First-principles data

When In2O3 in the Ia-3 structure with 2.08% substitution of O by Br (9.5×10²⁰ cm⁻³) (periodic array of neutral dopants, at the undoped r2SCAN lattice, no spin-orbit coupling) is calculated with TASK on r2SCAN geometries (remark: the same calculation in HSE06 missed its lab check), the Fermi level position above the VBM is 3.748 eV, the energy upshift ΔE of the fundamental absorption edge is 1.094 eV, the electron optical effective mass is 0.398 mₑ and the unscreened free-carrier plasma energy is 1.82 eV.
We ran DFT-r2SCAN on Se-doped InSb (F-43m, 4.5×10²⁰ cm⁻³, 3.12% of Sb sites substituted) (periodic array of neutral dopants, at the undoped r2SCAN+rVV10 lattice, no spin-orbit coupling) (remark: the same calculation in HSE06 missed its lab check; the Fermi level is uncertain; the doped cell's gap is inverted; the sampled k-points may miss some valleys) and found that its Fermi level position above the VBM is 1.032 eV and its energy upshift ΔE of the fundamental absorption edge is 0.999 eV.